DFT results

[r2SCAN+rVV10] Sr2ZnAsP [Cmc21], at 300 K: phonon frequency at which cumulative κ_lat reaches 50% of the total = 56 cm-1, phonon frequency at which cumulative κ_lat reaches 90% of the total = 160 cm-1
[DFT-r2SCAN] orthorhombic perovskite ScSmO3: vibrational free energy at 50 K = 61 meV per atom, vibrational free energy at 100 K = 59 meV per atom, vibrational free energy at 200 K = 50 meV per atom, vibrational free energy at 298 K = 33 meV per atom, vibrational free energy at 600 K = -57 meV per atom, vibrational free energy at 1000 K = -233 meV per atom
[HSE06 + spin-orbit coupling] CdP2 [I4122], conduction electrons: Seebeck coefficient (1e+18 cm⁻³ doping, 300 K) = -401 μV K⁻¹, Seebeck coefficient (1e+19 cm⁻³ doping, 300 K) = -210 μV K⁻¹, Seebeck coefficient (1e+20 cm⁻³ doping, 300 K) = -66 μV K⁻¹
[r2SCAN + spin-orbit coupling] CuAu-ordered GaAlAs2 [P-4m2], electrons: Seebeck coefficient (1e+18 cm⁻³ doping, 300 K) = -339 μV K⁻¹, Seebeck coefficient (1e+19 cm⁻³ doping, 300 K) = -161 μV K⁻¹, Seebeck coefficient (1e+20 cm⁻³ doping, 300 K) = -59 μV K⁻¹, Seebeck coefficient (1e+21 cm⁻³ doping, 300 K) = -37 μV K⁻¹
[r2SCAN+rVV10] Al2Mg2Te2S3 [P-3m1], T = 300 K: v_median of heat carriers along the axis of smallest κ = 1.4 km s⁻¹, median lifetime of phonons carrying heat along the worst-conducting direction = 42 ps
[DFT-r2SCAN] B2 RhMg: temperature coefficient of resistance (TCR) at room temperature = 0.36 % per K, 77 K resistivity = 0.77 μΩ·cm, resistivity of a 8 nm nanowire along the most favorable of the three axes at room temperature = 12 μΩ·cm, current-weighted carrier mean free path ℓ (300 K) = 18 nm, Drude momentum relaxation time at room temperature = 22 fs, κel at room temperature from the Wiedemann–Franz relation = 170 W/m-K
[PBEsol + spin-orbit coupling] Nb5Sb4 [I4/m]: resistivity ρa at room temperature = 56 μΩ·cm, c-axis resistivity at room temperature = 37 μΩ·cm
[DFT-r2SCAN] Al4CaSrO8 [Imm2]: rms displacement of Sr along the a axis at 298 K = 0.096 Å, r.m.s. amplitude of vibration of strontium parallel to the b axis at 298 K = 0.104 Å, u_rms,∥c(Sr, 298 K) = 0.110 Å, rms displacement of Ca along the a axis at 298 K = 0.086 Å, r.m.s. amplitude of vibration of calcium parallel to the b axis at 298 K = 0.081 Å, u_rms,∥c(Ca, 298 K) = 0.082 Å
[r2SCAN+rVV10] Nb2PdSe2S4 [C2/m], at 300 K: median group velocity of heat-carrying phonons along the direction of highest thermal conductivity = 2.7 km s⁻¹, median lifetime of the phonons responsible for heat conduction along the easiest heat-flow direction = 20 ps
[DFT-r2SCAN] Eu2SiO3Cl2 [I4/m], T = 300 K: third-order force as a percentage of the second-order force for classical thermal displacements = 15, four-phonon percentage of the total scattering rate of heat-carrying phonons = 20, percentage of κ_lat carried by phonon coherences = 32
[r2SCAN + spin-orbit coupling] Al2GeTe4 [I-4] (remark: The undoped crystal's own electrons and holes change the coefficient by 10 μV/K or more up to 10¹⁸ per cm³ at 600 K and up to 10¹⁹ at 900 K, and the second set's often at heavier doping and lower temperature too. Those values hang on the gap, and on giving electrons and holes the same relaxation time. r2SCAN usually makes a gap too narrow. HSE06 gives these bands a gap of 0.88 eV): σ/τ at zero doping and T = 300 K = 2.5e-05 ×10¹⁸ per Ω m s, σ/τ at zero doping and T = 600 K = 0.026 ×10¹⁸ per Ω m s, σ/τ at zero doping and T = 900 K = 0.34 ×10¹⁸ per Ω m s
[DFT-r2SCAN] Sn3In4O12 [P1]: root-mean-square displacement of In along one axis at 0 K = 0.033 Å, root-mean-square displacement of Sn along one axis at 0 K = 0.031 Å, root-mean-square displacement of O along one axis at 0 K = 0.055 Å
[r2SCAN and HSE06] Ca4EuO10B3 [Cm]: electronic dielectric constant = 2.95, phonon contribution to the static permittivity = 7.55, refractive index n = 1.72, linear birefringence = 0.027, R (below Eg) = 0.070, electronic polarizability volume = 21.2 Å³ per formula unit
[r2SCAN+rVV10] Bi5LaO9 [Cm] (remark: has imaginary modes; without LO-TO splitting): top zone-centre optical mode = 611 cm-1
[r2SCAN+U+rVV10] Mn3K2Cl8 [C2/m]: average vibrational frequency of the potassium atoms = 118 cm-1, average vibrational frequency of the manganese atoms = 148 cm-1, average vibrational frequency of the chlorine atoms = 159 cm-1
[r2SCAN + spin-orbit coupling] YNb3S6 [P63/mcm] (remark: The undoped crystal's own electrons and holes change the coefficient by 10 μV/K or more up to 10¹⁸ per cm³ at 600 K and up to 10¹⁹ at 900 K, and the second set's often at heavier doping and lower temperature too. Those values hang on the gap, and on giving electrons and holes the same relaxation time. r2SCAN usually makes a gap too narrow. HSE06 gives these bands a gap of 0.85 eV): σ/τ at zero doping and T = 300 K = 8.1e-05 ×10¹⁸ per Ω m s, σ/τ at zero doping and T = 600 K = 0.033 ×10¹⁸ per Ω m s, σ/τ at zero doping and T = 900 K = 0.31 ×10¹⁸ per Ω m s
[PBEsol + spin-orbit coupling] ordered W0.25Mo0.75 [P2/m]: intrinsic resistivity at 300 K = 5.8 μΩ·cm
[r2SCAN + spin-orbit coupling] cotunnite (PbCl2) [Pnma], conduction electrons: Seebeck coefficient (1e+18 cm⁻³ doping, 600 K) = -764 μV K⁻¹, Seebeck coefficient (1e+19 cm⁻³ doping, 600 K) = -566 μV K⁻¹, Seebeck coefficient (1e+20 cm⁻³ doping, 600 K) = -368 μV K⁻¹, Seebeck coefficient (1e+21 cm⁻³ doping, 600 K) = -178 μV K⁻¹
[HSE06 + spin-orbit coupling] Au2BaS2 [I41/amd], conduction electrons: Seebeck coefficient (1e+18 cm⁻³ doping, 900 K) = -618 μV K⁻¹, Seebeck coefficient (1e+19 cm⁻³ doping, 900 K) = -420 μV K⁻¹, Seebeck coefficient (1e+20 cm⁻³ doping, 900 K) = -230 μV K⁻¹, Seebeck coefficient (1e+21 cm⁻³ doping, 900 K) = -84 μV K⁻¹
[r2SCAN+rVV10] GeSbF5 [P1]: mass-specific isochoric heat capacity at 298 K = 0.528 J g⁻¹ K⁻¹
[DFT-r2SCAN] AlZnAsSe [R3m]: dominant Raman mode frequency = 189 cm-1, percentage share of the strongest Raman line in the spectrum's area = 27, Raman scattering efficiency of the most intense mode = 120 ×10⁻⁹ per cm per sr, combined scattering efficiency of all Raman-active modes = 450 ×10⁻⁹ per cm per sr, mean ε∞ = 7.30
[r2SCAN + spin-orbit coupling] pyrite-type PtP2 [Pa-3]: intrinsic thermopower at 600 K with a scattering rate proportional to the density of states = 318 μV K⁻¹, intrinsic thermopower at 900 K with a scattering rate proportional to the density of states = 469 μV K⁻¹
[HSE06 + spin-orbit coupling] ordered Hf0.5Zr0.5S3 [Pm], holes in the valence band: Seebeck coefficient (1e+18 cm⁻³ doping, 300 K) = 604 μV K⁻¹, Seebeck coefficient (1e+19 cm⁻³ doping, 300 K) = 406 μV K⁻¹, Seebeck coefficient (1e+20 cm⁻³ doping, 300 K) = 217 μV K⁻¹, Seebeck coefficient (1e+21 cm⁻³ doping, 300 K) = 67 μV K⁻¹
[DFT-r2SCAN] Pt4TiZr2Sb4 [I-42m]: maximum longitudinal piezoelectric stress coefficient = 0.08 C m⁻², maximum longitudinal piezoelectric strain coefficient = 0.7 pC/N, highest piezoelectric d constant for shear deformation = 1.5 pC/N, magnitude of dh = 0.0 pC/N, maximum longitudinal piezoelectric voltage coefficient = 4.0 mV m/N, max. thickness-mode k² = 0.0 %
[HSE06 + spin-orbit coupling] ordered Hg0.25Cd0.75Te [P-4m2], conduction electrons: maximum S²σ/τ at room temperature = 1.0 ×10¹⁰ W/(m K² s), maximum S²σ/τ at 600 K = 2.8 ×10¹⁰ W/(m K² s), maximum S²σ/τ at 900 K = 5.1 ×10¹⁰ W/(m K² s)
[DFT-r2SCAN] Ti3PbO7 [P21/m]: mean linear expansion coefficient α at 1000 K = 10.9 10⁻⁶/K, mean linear expansion coefficient α at 1300 K = 11.0 10⁻⁶/K
[DFT-r2SCAN] Ba2AlRuO6 [R-3m]: root-mean-square displacement of Ba along one axis at 0 K = 0.035 Å, root-mean-square displacement of Al along one axis at 0 K = 0.045 Å, root-mean-square displacement of Ru along one axis at 0 K = 0.029 Å, root-mean-square displacement of O along one axis at 0 K = 0.056 Å
[r2SCAN + spin-orbit coupling] topaz-type Al2GeO4F2, conduction electrons: maximum S²σ/τ at room temperature = 2.8 ×10¹⁰ W/(m K² s), maximum S²σ/τ at 600 K = 7.7 ×10¹⁰ W/(m K² s), maximum S²σ/τ at 900 K = 14 ×10¹⁰ W/(m K² s)
[r2SCAN + spin-orbit coupling] BOS [P1], conduction electrons: Seebeck coefficient (1e+18 cm⁻³ doping, 900 K) = -755 μV K⁻¹, Seebeck coefficient (1e+19 cm⁻³ doping, 900 K) = -558 μV K⁻¹, Seebeck coefficient (1e+20 cm⁻³ doping, 900 K) = -360 μV K⁻¹, Seebeck coefficient (1e+21 cm⁻³ doping, 900 K) = -155 μV K⁻¹
[HSE06 + spin-orbit coupling] Li2Cs2GeO4 [P-1], conduction electrons: Seebeck coefficient (1e+18 cm⁻³ doping, 300 K) = -379 μV K⁻¹, Seebeck coefficient (1e+19 cm⁻³ doping, 300 K) = -191 μV K⁻¹, Seebeck coefficient (1e+20 cm⁻³ doping, 300 K) = -58 μV K⁻¹
[DFT-r2SCAN] Ba2PdP2O8 [C2/m]: ω_max = 1161 cm-1, highest longitudinal-optic mode frequency at the Brillouin zone centre = 1159 cm-1, ⟨ωph⟩ = 431 cm-1, Debye temp. (from avg. phonon frequency) = 827 K, maximum phonon gap = 249 cm-1, energy of zero-point lattice vibrations = 80.1 meV per atom
[DFT-r2SCAN] CuCo4AlSe8 [F-43m]: average vibrational frequency of the copper atoms = 130 cm-1, average vibrational frequency of the cobalt atoms = 244 cm-1, average vibrational frequency of the aluminum atoms = 307 cm-1, average vibrational frequency of the selenium atoms = 180 cm-1